Computed values

DD-r²SCAN run on baddeleyite-type HfO2, hafnium vacancy (V_Hf), total magnetization (μB): 1 for q = +1, 0 for q = 0 (remark: the same atoms are lower as another defect; the carrier changes its orbital on the way; the host also self-traps holes; such barriers missed their lab check, and real ones can be far lower) finished: Marcus capture barrier (hole capture at charge 0) = 0.00 eV
LAK on r²SCAN geometries run on amorphous In-Ga-Zn-O (In:Ga:Zn = 5:1:6), In atom (bonded to 5 O; 3.97 Å from the defect) at an O vacancy holding two H (charge +2; as one H on metal and a hydroxyl; the missing O was bonded to 3 In; nearest metals In at 2.0 Å, In at 2.3 Å, In at 2.6 Å, In at 2.9 Å and In at 3.3 Å) (remark: such values missed their lab check, which had only other elements; a learned potential made the glass) finished: quadrupole coupling C_Q of ¹¹⁵In = 156 MHz
HSE06 on r²SCAN+rVV10 geometries run on monoclinic (P21/c) HfO2 with uncompensated vacancies on 1.56% of the O sites, clamped to the polar phase's (001) plane at +2% biaxial strain, in its own lowest orientation, Hf32O63 cell (remark: not checked against measurements) finished: computed band gap (counting any defect levels) = 2.69 eV
RPBE//rev-vdW-DF2 run on reaction Mo((CH3)3CN)2(N(CH3)2)2* + H* → Mo((CH3)3CN)2(N(CH3)2)* + HN(CH3)2* on Mo(111) (remark: only an estimate, as no saddle converged; the top lies below the separated reactants or products) finished: activation barrier from the separately adsorbed reactants = -0.01 eV
DD-RSH-CAM run on cubic SrTiO3 (space group Pm-3m), Y on Ti's site (remark: a lower state may be missing; this method missed its lab check on levels) finished: emission width at 300 K (electron capture at charge 0) = 0.75 eV
RPBE//rev-vdW-DF2 run on the reaction WBr2* → WBr* + Br* on W(110) finished: activation barrier from the adsorbed reactant = 0.55 eV
scalar-relativistic LDA run on isolated neutral F–Rb atom pair, ΔE = E_pair − ΣE_atom, lowest electronic state identified (remark: not checked against measurements) finished: interaction energy (1.6 Å apart) = -1.522 eV, interaction energy (1.8 Å apart) = -4.455 eV
r²SCAN-D4/SMD//B3LYP-D4 run on the aqueous cleavage of the Si-N bond of Si(NH2)3-NH2 (a cluster model of silicon nitride) by water (helped by HF), 3 further explicit waters, etchant at 1 mol/L, associative path (remark: this method missed its lab check) finished: Gibbs energy of the reactant complex relative to the separated reactants (25 °C) = -9.7 kJ/mol, Gibbs energy of the first transition state relative to the separated reactants (Si-O forms, 25 °C) = 15.4 kJ/mol, Gibbs energy of the first intermediate relative to the separated reactants (adduct, 25 °C) = -17.6 kJ/mol, Gibbs energy of the second intermediate relative to the separated reactants (adduct, 25 °C) = -16.2 kJ/mol, Gibbs energy of the second transition state relative to the separated reactants (2 H transfers, 25 °C) = -7.1 kJ/mol, Gibbs energy of the third intermediate relative to the separated reactants (adduct, 25 °C) = -17.7 kJ/mol
scalar-relativistic CCSD(T) run on isolated neutral Sc–Mn atom pair, energies in the center-of-mass system, collision at zero impact parameter, lowest state found (remark: not checked against measurements; less sure, as one determinant describes the pair poorly) finished: distance of closest approach (at 3 eV) = 1.594 Å, distance of closest approach (at 10 eV) = 1.338 Å
HISS run on an O vacancy with added N near the interface of amorphous Al2O3 on amorphous In3GaZn2O8, 0.6 Å into the amorphous In3GaZn2O8 from interface 2 (remark: one site in one model; the glass itself may hold the carrier; the same calculation in HSE06 missed its lab check) finished: transition level above valence band of amorphous In3GaZn2O8 (0/-1) = 2.33 eV
DFT (r2SCAN) run on amorphous In-Zn mixed oxide with a molar In-to-Zn ratio of 1:5, O atom (bonded to 4 Zn; 2.69 Å from the defect) at an O vacancy (charge 0; the missing O was bonded to 4 Zn; nearest metals Zn at 1.7 Å, Zn at 1.9 Å, Zn at 2.1 Å, Zn at 2.8 Å and Zn at 2.9 Å) (remark: not checked against measurements; a learned potential made the glass; it may ionize in a larger cell; with the core hole its sign may differ) finished: initial-state O 1s binding-energy shift (relative to its element's mean in the defect-free film) = 0.15 eV, initial-state O 1s binding-energy shift (relative to the same atom without the defect) = 0.17 eV
transition-state theory on r²SCAN+rVV10 run on β-Si3N4(0001) with mixed NH2 (6.0 per nm²) and NH (6.0 per nm²) termination, reaction N-H* + Si(OEt)4 → N-Si(OEt)3* + EtOH (first ligand exchange), cell cross-section 1.50 nm² parallel to the surface (remark: this method missed its lab check on barriers; a higher saddle may lie on the way) finished: log10 of the rate constant of crossing the barrier in s⁻¹ (from the adsorbed state, 100 °C) = -2.6, log10 of the rate constant of crossing the barrier in s⁻¹ (from the adsorbed state, 200 °C) = 0.6, log10 of the rate constant of crossing the barrier in s⁻¹ (from the adsorbed state, 300 °C) = 2.7, log10 of the rate constant of crossing the barrier in s⁻¹ (from the adsorbed state, 400 °C) = 4.1